| Compound | System | Method | Remark | Result |
|---|---|---|---|---|
| initially bare Si(100), with buckled dimers (p(2×2)), after adding 13.5 F per nm² | one impact of a neutral 25 eV Ar atom, incident along the normal, aimed at a point 0.1 Å from the middle of the widest gap between the top atoms, on a line that passes 1.44 Å from F 0.5 Å below the top and 0.89 Å from Si 3.5 Å below the top, slab at 0 K, depths below the host's highest atom, negative above it | r2SCAN molecular dynamics | one trajectory, not a mean | depth of the projectile (at 1.2 fs) -3.00 Å; depth of the projectile (at 7.1 fs) -2.35 Å; depth of the projectile (at 13 fs) -1.70 Å; depth of the projectile (at 19 fs) -1.05 Å; depth of the projectile (at 25.2 fs) -0.40 Å; depth of the projectile (at 31.9 fs) 0.23 Å |
| clean Pt(111) | one impact of a neutral 4 eV Xe atom, projectile launched 45° from the normal, aimed to miss one top-layer platinum atom by 0.92 Å and another by 1.05 Å, 0 K substrate, depths taken from the highest host atom, negative above it | r2SCAN molecular dynamics | one trajectory, not a mean | depth of the projectile (at 154.1 fs) -2.06 Å; depth of the projectile (at 178.1 fs) -2.17 Å; depth of the projectile (at 214.1 fs) -2.56 Å; depth of the projectile (at 250.1 fs) -3.02 Å; depth of the projectile (at 322.1 fs) -3.96 Å; depth of the projectile (at 358.1 fs) -4.42 Å |